Q: What does r2SCAN+rVV10 give for CrGeS3 [P21/m]?
A: The nearest-neighbour Ge–S distance is 2.32 Å and the nearest-neighbour Cr–S distance is 2.39 Å.

Task: estimate the r2SCAN + spin-orbit coupling result for RuSbAs [P21/c].
Answer: valence-band spin splitting 0.00 meV, valence-band spin-splitting coefficient α 0.00 eV Å, spin splitting Δ_CB 0.00 meV and conduction band spin splitting parameter α_c 0.00 eV Å

Q: What does r2SCAN+rVV10 give for VCrSe4 [P-6m2]?
A: The pressure coefficient of the band gap dE_g/dP is -44.0 meV/GPa, the calculated bandgap volume deformation potential α_V is 1.42 eV, the logarithmic volume derivative of the magnetic moment is 0.52 and the bulk modulus of elasticity is 32.2 GPa.

Q: What does r2SCAN give for AgRb2F6 [I4/mmm]?
A: The electric field gradient (EFG) V_zz at rubidium nuclei is 1.16 ×10²¹ V/m², the Rb-site field-gradient asymmetry parameter is 0.00, the unsigned quadrupole coupling constant (QCC) of Rb is 3.75 MHz, the highest pure quadrupole resonance frequency of rubidium is 1.88 MHz, the electric field gradient (EFG) V_zz at silver nuclei is -18.5 ×10²¹ V/m² and the Ag-site field-gradient asymmetry parameter is 0.00.